{"formula": "zirconium orthogermanate", "sg": "I-4m2, tetragonal", "xc": "MACE-MPA-0+D3(BJ) (machine-learned potential)", "G_Hill [GPa]": 53.58, "aggregate Young's modulus Y (VRH) [GPa]": 145.6, "C11 [GPa]": 268.5, "C12 [GPa]": 111.5, "C13 [GPa]": 135.1, "C33 [GPa]": 238.8}
{"formula": "PbMg2SSe2", "sg": "P-3m1", "xc": "PET-OMAD-S (machine-learned potential)", "G_Hill [GPa]": 34.80, "aggregate Young's modulus Y (VRH) [GPa]": 87.72, "C11 [GPa]": 98.86, "C12 [GPa]": 38.97, "C13 [GPa]": 40.66, "C33 [GPa]": 112.2}
{"formula": "Ba2Cu2CS", "sg": "P-6m2, hexagonal", "xc": "PET-MAD-S 1.6 (machine-learned potential)", "G_Hill [GPa]": 13.13, "aggregate Young's modulus Y (VRH) [GPa]": 36.62, "C11 [GPa]": 78.43, "C12 [GPa]": 74.53, "C13 [GPa]": 25.34, "C33 [GPa]": 117.0}
{"formula": "NiAs-type magnesium telluride", "sg": "P63/mmc, hexagonal", "xc": "PBEsol+D3", "G_Hill [GPa]": 24.52, "aggregate Young's modulus Y (VRH) [GPa]": 63.17, "relative energy vs. the wurtzite polymorph [meV per atom]": -87.63}
{"formula": "TaMo2CrN4", "sg": "P-6m2, hexagonal", "xc": "MACE-MPA-0 (machine-learned potential)", "G_Hill [GPa]": 158.2, "aggregate Young's modulus Y (VRH) [GPa]": 415.3, "C11 [GPa]": 587.3, "C12 [GPa]": 246.9, "C13 [GPa]": 247.4, "C33 [GPa]": 678.9}
{"formula": "In2GaAlSb4", "sg": "R3m, rhombohedral", "xc": "PBEsol", "G_Hill [GPa]": 23.58, "aggregate Young's modulus Y (VRH) [GPa]": 60.57, "C11 [GPa]": 81.22, "C12 [GPa]": 31.95, "C13 [GPa]": 26.40, "C33 [GPa]": 89.25}
{"formula": "TiSiC2", "sg": "P3m1, trigonal", "xc": "PET-OMat-S (machine-learned potential)", "G_Hill [GPa]": 78.67, "aggregate Young's modulus Y (VRH) [GPa]": 205.3, "C11 [GPa]": 323.1, "C12 [GPa]": 105.5, "C13 [GPa]": 97.08, "C33 [GPa]": 330.0}
{"formula": "WMoFeB2", "sg": "Cmmm", "xc": "SevenNet-l3i5 (machine-learned potential)", "G_Hill [GPa]": 108.4, "aggregate Young's modulus Y (VRH) [GPa]": 293.2}